GGA-PBEsol gives half-Heusler CuMgBi in F-43m (at 3 GPa) (remark: without LO-TO splitting) a highest zone-center phonon frequency of 213 cm⁻¹.
HSE06 hybrid DFT gives AuIrTa in Imm2 a volume of 16 Å³ per atom.
In the lab, BeTe (zinc blende, F-43m) shows a smallest direct gap of 4.1 eV (300 K, optical reflection). DD-RSH-CAM gives wurtzite BeTe a calculated smallest direct gap of 3.684 eV.
LC-ωPBE gives NaSnBr3 in Cmc21 (+1.5% biaxial strain in the (010) plane, other dimensions held) a calculated band gap of 7.4 eV.